First-principles data

When gamma-Nb4N3 is calculated with DFT-PBEsol, the energy of formation is -1.21 eV per atom.
When MoReS3Se in #156 ((0001) biaxial strain, ε = -1.5%) is calculated with PBE+D3(BJ), the strain normal to the (0001) plane is 1.253 %.
We ran DFT-PBE on Li2MgSb2O7 in I4/mmm (at 9 GPa) and found that its change in volume is -8.192 %.
We ran PET-OMat-S (machine-learned potential) on TiMoCoAl in #47 ((010) biaxial strain, ε = -3%) and found that its volume is 13.6 Å³ per atom.
We ran DFT-PBEsol on wurtzite InAs in #186 and found that its mean distance to the nearest neighbour is 2.635 Å, its lattice constant a is 4.298 Å, its lattice constant c is 7.063 Å and its mean distance from the In site to its 4 nearest neighbours is 2.637 Å. In the lab, it shows a = 4.274 Å (wurtzite).
When Pb2Si4CGe5 in #156 (lattice fixed to that of Sn2Si4CGe5) is calculated with DFT-PBEsol, the density of states within about 0.4 eV of the Fermi level is 0.217 states/eV per atom.
When a 2D slab of SnS2 is calculated with DFT (r2SCAN), the lowest optical phonon at the zone centre (negative if imaginary) is 198.5 cm⁻¹.
We ran DFT-PBEsol on TiMoN2 in #123 and found that its density of states within about 0.2 eV of the Fermi level is 0.598 states/eV per atom and its mean Fermi velocity is 5.259 10⁵ m/s.